{"formula": "ordered Hg0.6Mg0.4S0.8Se0.2", "sg": "Imm2", "xc": "r2SCAN meta-GGA", "density of states within about 0.4 eV of the Fermi energy [states/eV per atom]": 0.228}
{"formula": "Sc2AsSe", "case": "film with its surfaces parallel to the (11-20) planes, roughly 10 Å in thickness, a {110} face of the cubic parent, outermost scandium substituted with bismuth", "xc": "DFT-LDA", "vacuum work function [eV]": 3.95}
{"formula": "A15 PtTi3", "case": "point defect Ir_{Ti}, site fraction 1/24", "xc": "r2SCAN meta-GGA", "density of states within about 0.4 eV of the Fermi energy [states/eV per atom]": 1.019}
{"formula": "Cu2Au", "sg": "I41/amd", "case": "(0 0 1) surface plane, 5.7 Å slab", "xc": "HISS", "density of states within about 0.2 eV of the Fermi energy [states/eV per atom]": 0.262}
{"formula": "Cu2Ca3O4Br2", "sg": "I4/mmm", "xc": "HSE06+D3(BJ)", "density of states within about 0.4 eV of the Fermi energy [states/eV per atom]": 0.104}
{"formula": "WLuN3", "sg": "C2/c", "xc": "SevenNet-l3i5 (machine-learned potential)", "isotropic shear modulus μ (Hill approximation) [GPa]": 39.38, "isotropic Young's modulus in the Voigt–Reuss–Hill (VRH) scheme [GPa]": 105.5, "highest Gamma-point phonon wavenumber of the calculated cell [1/cm]": 945.8, "polycrystalline Poisson's ratio ν (Hill average)": 0.340, "aggregate compressional wave velocity VP [km/s]": 4.312, "transverse wave speed cT in a polycrystalline solid [km/s]": 2.125}
{"formula": "Al4Ga2As3Sb3", "sg": "Pm", "case": "point defect V_{As}^× (site 2 of 3), 24-atom host supercell, chemical potentials taken from the elemental phases", "xc": "DFT (PBEsol)", "formation energy [eV]": 3.23}
{"formula": "LiBa4B3N6", "sg": "Im-3m", "xc": "r2SCAN meta-GGA", "volume [Å^3/atom]": 17.3}
{"formula": "Ni14MnAs", "sg": "P4/mmm", "case": "point defect V_{Ni}^× (site 1 of 5), simulation box of 32 atoms", "xc": "r2SCAN meta-GGA", "density of states within about 0.4 eV of the Fermi energy [states/eV per atom]": 0.923, "spin polarization near the Fermi level [%]": -60.04, "largest on-site spin moment [μ_B]": 3.631}
{"formula": "Co4WNb", "sg": "P-3m1", "case": "point defect W_{Nb}^×, 36-atom host supercell, chemical potentials taken from the elemental phases", "xc": "DFT (PBEsol)", "formation energy [eV]": 0.46}
{"formula": "MoW2S4Te2", "case": "point defect Te_{S}^× (site 4 of 4) in a sheet, simulation box of 27 atoms", "xc": "r2SCAN meta-GGA", "remark": "doubtful", "electron affinity (EA) [eV]": 3.36}
{"formula": "ZnSrSi", "sg": "P-6m2", "xc": "r2SCAN meta-GGA", "volume [Å^3/atom]": 24.0}
{"formula": "NiMnGe", "sg": "Pnma", "case": "(0 0 1) surface plane, 3.5 Å slab", "xc": "r2SCAN meta-GGA", "vacuum work function [eV]": 4.08}
{"formula": "dittmarite-type KH2CoPO5", "case": "point defect P_{Co}^×, simulation box of 40 atoms", "xc": "DFT (PBEsol)", "total magnetic moment per cell [μ_B]": 8, "largest on-site spin moment [μ_B]": 2.315}
{"formula": "AlCu2Y3", "sg": "P4/mmm", "case": "(1 1 0) surface plane, 4.9 Å slab", "xc": "HSE06 hybrid DFT", "remark": "doubtful: it includes the strain energy of another functional's geometry", "surface formation energy [J/m^2]": 1.14}
{"formula": "Co2PdFe2Mn", "sg": "P2/m", "xc": "MACE-MPA-0 (machine-learned potential)", "volume [Å^3/atom]": 12.7}
{"formula": "ScGa4Al3N8", "sg": "Cm", "case": "neutral O interstitial, 32-atom cell, from the pure elements", "xc": "r²SCAN+D3(BJ)", "formation energy [eV]": 0.32}
{"formula": "cubic antiperovskite Na3TeH", "case": "point defect Bi_{Te}, site fraction 1/8", "xc": "DFT (PBEsol)", "total magnetic moment per cell [μ_B]": 1, "largest on-site spin moment [μ_B]": 0.462}
{"formula": "Pd4SiP", "sg": "I41/amd", "xc": "r2SCAN meta-GGA", "formation energy from the elements [eV per atom]": -0.53}
{"formula": "ZnCu2SiS3Se", "sg": "Cm", "case": "point defect Ag_{Cu}, site fraction 1/8", "xc": "HSE06 hybrid DFT", "calculated widest gap in the density of states around EF [eV]": 2.254, "calculated highest occupied to lowest unoccupied eigenvalue gap [eV]": 2.254}
{"formula": "Ta2Co3Au2", "sg": "R-3m", "case": "neutral Co interstitial, 28-atom cell, from the pure elements", "xc": "r²SCAN+rVV10", "remark": "doubtful: it includes the strain energy of another functional's geometry", "formation energy [eV]": -0.85}
{"formula": "Ca2AuO2Br", "sg": "R-3m", "case": "neutral Au vacancy, 24-atom cell", "xc": "r2SCAN meta-GGA", "total magnetic moment per cell [μ_B]": 0.997, "largest on-site spin moment [μ_B]": 0.405}
{"formula": "CdCo3N", "sg": "Pm-3m", "case": "point defect O_{N}, 25% O substitution", "xc": "HSE06 hybrid DFT", "total magnetic moment per cell [μ_B]": 15.67, "largest on-site spin moment [μ_B]": 1.415}
{"formula": "Zr8Sc", "sg": "P6/mmm", "xc": "HSE12", "calculated band-gap energy [eV]": 0.00}
{"formula": "Al2Zn3Se6", "sg": "R3", "xc": "DFT (PBEsol)", "calculated widest gap in the density of states around EF [eV]": 1.773, "calculated highest occupied to lowest unoccupied eigenvalue gap [eV]": 1.773}
{"formula": "Cs2SeCl6", "sg": "Fm-3m", "case": "(1 1 0) surface plane, 10.9 Å slab", "xc": "HSE06 hybrid DFT", "surface formation energy [J/m^2]": 0.09}
{"formula": "ordered AgAl0.75Ga0.25Te2", "sg": "Cm", "xc": "PET-OMat-S (machine-learned potential)", "bulk modulus K [GPa]": 38}
{"formula": "Sn3AsTe2", "sg": "P-1", "case": "P substituting for Te, 1 in 12", "xc": "HSE06 hybrid DFT", "density of states within about 0.4 eV of the Fermi energy [states/eV per atom]": 0.398}
{"formula": "Mo3ZrHf2N6", "sg": "P-62m", "case": "(10-10) surface plane, 13.2 Å slab", "xc": "N12", "density of states within about 0.2 eV of the Fermi energy [states/eV per atom]": 0.405}
{"formula": "CuAl2-type Cr2B", "case": "point defect Mo_{Cr}, site fraction 1/16", "xc": "r2SCAN meta-GGA", "unit-cell edge length a [Å]": 5.141, "length of lattice vector c [Å]": 4.285, "average distance from the dopant site to its 15 nearest neighbors [Å]": 2.564, "change in average atomic volume [%]": 2.211}
{"formula": "ordered Sr0.5Ca0.5CuO2", "sg": "I4/mmm", "xc": "N12", "density of states within about 0.4 eV of the Fermi energy [states/eV per atom]": 0.200, "isotropic shear modulus μ (Hill approximation) [GPa]": 68.97, "isotropic Young's modulus in the Voigt–Reuss–Hill (VRH) scheme [GPa]": 174.6, "polycrystalline Poisson's ratio ν (Hill average)": 0.266, "aggregate compressional wave velocity VP [km/s]": 6.339, "transverse wave speed cT in a polycrystalline solid [km/s]": 3.580}
{"formula": "Sc6Mg2O", "sg": "Fm-3m", "case": "(1 1 1) surface plane, 10.4 Å slab", "xc": "DFT (PBEsol)", "surface formation energy [J/m^2]": 1.27}